Computed values

Ca2AgCd (space group Fm-3m) by PBEsol -> bulk elastic modulus 39 GPa
Ba3GeSe5 (space group I4/mcm) by PBEsol -> bulk elastic modulus 37 GPa
WMoTeSe3 (space group Pm) by rVV10 -> bulk elastic modulus 47 GPa
Sr2CdBiSb (space group Cmc21) by PBEsol -> bulk elastic modulus 32 GPa
tetragonal Ru₂NbTi (space group P4/mmm) by PBEsol -> bulk elastic modulus 244 GPa
WRh5Al4 (space group P4/mmm) by PBEsol -> bulk elastic modulus 234 GPa
MoIrPt (space group I4mm) by PBEsol -> bulk elastic modulus 308 GPa
orthorhombic P₂OS₂ (space group Cmc2₁) by rVV10 -> bulk elastic modulus 23 GPa
orthorhombic Si₂CSn (space group Fmm2) by BEEF-vdW -> bulk elastic modulus 90 GPa
tetragonal YGeTe (space group P4/nmm) by PBEsol -> bulk elastic modulus 67 GPa
Hg3Zn2STe4 (space group Cm) by PET-MAD-S 1.6 (machine-learned potential) -> bulk elastic modulus 44 GPa
GaSbO4 (space group F-43m) by MACE-MPA-0 (machine-learned potential) -> bulk elastic modulus 72 GPa